{"formula": "monoclinic CuInZrTe4", "sg": "Cm", "xc": "r²SCAN+rVV10", "density [g/cm^3]": 6.14, "energy relative to competing phases [meV per atom]": 28, "cohesive energy (E_coh) [eV/atom]": 3.87, "DOS at E_F [per eV per atom]": 0.10}
{"formula": "triclinic NaMoRe2O6", "sg": "P-1", "xc": "r2SCAN", "density [g/cm^3]": 8.31, "energy relative to competing phases [meV per atom]": 50, "cohesive energy (E_coh) [eV/atom]": 5.67}